DFT results

When the reaction Zr(NMe2)* + F* + HNMe2(g) → Zr(NMe2)2* + HF(g) at a top Zr atom (originally bonded to 6 F) on β-ZrF4(100) (1.54 nm² cell) is calculated with r2SCAN+rVV10 (remark: not checked against measurements; a state may be metastable), the reaction energy of ligand uptake is 1.09 eV.
When the reaction Sn* + H(Me2amd)(g) → Sn(Me2amd)* + H* (on O) (Me2amd = N,N'-dimethylacetamidinate) at a top Sn atom (originally bonded to 5 O) on bare rutile-phase SnO₂(110) slab (1.29 nm² cell) is calculated with rev-vdW-DF2//r2SCAN+rVV10 (remark: not checked against measurements; sensitive to the slab's thickness), the reaction energy of ligand uptake is -2.95 eV.
We ran HSE06-D3(BJ)//r2SCAN+rVV10 on the reaction Zn* + Htfac(g) → Zn(tfac)* + H* (on O) (tfac = trifluoroacetylacetonate) at a top Zn atom (originally bonded to 3 O) on bare wz-ZnO(101̄0) (1.34 nm² cell) (remark: not checked against measurements) and found that its reaction energy of ligand uptake is -2.36 eV.
We ran RPBE//r2SCAN+rVV10 on the reaction AlBr* + F* + HBr(g) → AlBr2* + HF(g) at a top Al atom (originally bonded to 5 F) on alpha-AlF₃ (011̄2), 5-fold coordinated site (1.92 nm² cell) (remark: not checked against measurements; a state may be metastable) and found that its reaction energy of ligand uptake is 0.91 eV.
When the reaction Al* + CF3COOH(g) → Al(CF3COO)* + H* (on O) at a top Al atom (originally bonded to 3 O) on clean α-Al₂O₃(0001) (1.37 nm² cell) is calculated with ωB97M-V//r2SCAN+rVV10 (remark: not checked against measurements), the reaction energy of ligand uptake is -2.53 eV.
We ran RPBE//r2SCAN+rVV10 on the reaction Co* + THF(g) → Co(THF)* at a top Co atom (originally bonded to 5 Cl) on CoCl₂(101̄4) (1.49 nm² cell) (remark: not checked against measurements) and found that its reaction energy of ligand uptake is -0.17 eV.
We ran RPBE//r2SCAN+rVV10 on the reaction Fe* + Cl* + Hacac(g) → Fe(acac)* + HCl(g) at a top Fe atom (originally bonded to 5 Cl) on FeCl₂(101̄4) (1.50 nm² cell) (remark: not checked against measurements; its electronic state is in doubt) and found that its reaction energy of ligand uptake is 0.73 eV.
When the reaction Ga(HCOO)* + HCOOH(g) → Ga(HCOO)2* + H* (on O) at a top Ga atom (originally bonded to 3 O) on clean β-Ga₂O₃(010) (1.37 nm² cell) is calculated with r2SCAN+rVV10 (remark: not checked against measurements; a state may be metastable; the surface is metastable, as it has a lower form), the reaction energy of ligand uptake is -2.87 eV.
When the reaction Si* + F* + iPrOH(g) → Si(OiPr)* + HF(g) at a top Si atom (originally bonded to 3 O and 1 F) on (101) surface of α-cristobalite SiO₂ with 4.9 F/nm² (1.63 nm² cell) is calculated with ωB97M-V//r2SCAN+rVV10 (remark: not checked against measurements), the reaction energy of ligand uptake is 0.11 eV.
When the reaction Cu* + Cl* + NH3(g) → Cu(NH2)* + HCl(g) at a top Cu atom (originally bonded to 3 Cl) on CuCl(110) (1.60 nm² cell) is calculated with r2SCAN+rVV10 (remark: not checked against measurements; the whole slab distorted, so it may not be the real surface), the reaction energy of ligand uptake is 0.84 eV.
When the reaction Zr(acac)* + F* + Hacac(g) → Zr(acac)2* + HF(g) at a top Zr atom (originally bonded to already come out onto the surface, 6.4 Å from its site, and has 6 F) on fluorinated monoclinic ZrO2(-111), with 18.0 F per nm² (in a rebuilt form of the surface, 1.33 nm² cell) is calculated with HSE06-D3(BJ)//r2SCAN+rVV10 (remark: not checked against measurements; crowded by its periodic images; includes a rearrangement of the surface; the surface has many rebuilt forms, and lower ones may exist; the surface is metastable, as it has a lower form), the reaction energy of ligand uptake is -0.73 eV.
When the reaction Mg* + Cl* + HNMe2(g) → Mg(NMe2)* + HCl(g) at a top Mg atom (originally bonded to 5 Cl) on MgCl2(10-14) (1.56 nm² cell) is calculated with RPBE//r2SCAN+rVV10 (remark: not checked against measurements), the reaction energy of ligand uptake is 1.37 eV.
We ran ωB97M-V//r2SCAN+rVV10 on the reaction Sn(py)* + pyridine(g) → Sn(py)2* (py = pyridine) at a top Sn atom (originally bonded to 6 F) on SnF4(001) (1.65 nm² cell) (remark: not checked against measurements; a state may be metastable) and found that its reaction energy of ligand uptake is -0.77 eV.
We ran HSE06-D3(BJ)//r2SCAN+rVV10 on the reaction Ni(py)* + pyridine(g) → Ni(py)2* (py = pyridine) at the added Ni atom (originally bonded to 4 Cl) on NiCl₂(101̄4) with one added NiCl₂ unit (1.44 nm² cell) (remark: not checked against measurements) and found that its reaction energy of ligand uptake is -1.07 eV.
We ran ωB97M-V//r2SCAN+rVV10 on the reaction Si* + F* + Hacac(g) → Si(acac)* + HF(g) at a top Si atom (originally bonded to 3 N and 1 F) on β-Si₃N₄(0001) (θ_F = 6.0 nm⁻², θ_NH = 6.0 nm⁻²) (1.50 nm² cell) (remark: not checked against measurements) and found that its reaction energy of ligand uptake is 0.41 eV.
We ran r2SCAN+rVV10 on the reaction Zr* + F* + Sn(acac)2(g) → Zr(acac)* + SnF(acac)(g) at a top Zr atom (originally bonded to 6 F) on β-ZrF₄ (1̄11) surface (1.80 nm² cell) (remark: not checked against measurements) and found that its reaction energy of ligand uptake is -0.63 eV.